When TiTa2Ge2 in P4/mbm is calculated with PET-MAD-S 1.6 (machine-learned potential), the Hill-averaged shear modulus GH is 97.84 GPa, the Young's modulus (Voigt–Reuss–Hill average) is 243.0 GPa, the elastic tensor component C11 is 283.1 GPa, the elastic tensor component C12 is 96.58 GPa, the elastic tensor component C13 is 97.05 GPa and the elastic tensor component C33 is 264.4 GPa. We ran PET-OMat-S (machine-learned potential) on Ni₆Au₂Sn₇Pb₅ in Pm, #6 and found that its Hill-averaged shear modulus GH is 25.82 GPa, its Young's modulus (Voigt–Reuss–Hill average) is 69.13 GPa, its frequency of the highest optical mode at Γ in the computed cell is 176.9 cm-1, its alloy formation enthalpy from the R3̄m parent compounds Ni₃AuSn₆ and Ni₃AuPb₆ is 17.25 meV per atom, its Poisson's ratio from the Hill-averaged bulk and shear moduli is 0.339 and its polycrystalline longitudinal sound velocity is 3.253 km s⁻¹. When Sr₂PdAg in P2₁/m, #11 is calculated with PET-OMat-S (machine-learned potential), the Hill-averaged shear modulus GH is 16.11 GPa, the Young's modulus (Voigt–Reuss–Hill average) is 41.46 GPa, the Poisson's ratio from the Hill-averaged bulk and shear moduli is 0.287, the polycrystalline longitudinal sound velocity is 3.153 km s⁻¹, the transverse elastic wave velocity in the polycrystal is 1.724 km s⁻¹ and the Debye temperature from elastic constants is 184.6 K. When orthorhombic InS in Pnnm is calculated with r2SCAN, the Hill-averaged shear modulus GH is 19.99 GPa, the Young's modulus (Voigt–Reuss–Hill average) is 48.73 GPa, the Poisson's ratio from the Hill-averaged bulk and shear moduli is 0.219, the polycrystalline longitudinal sound velocity is 3.364 km s⁻¹, the transverse elastic wave velocity in the polycrystal is 2.018 km s⁻¹ and the Debye temperature from elastic constants is 227.8 K.